With DFT (PBEsol), we obtain for Ca2CdO3 [Immm] a me* of 0.34 m_0.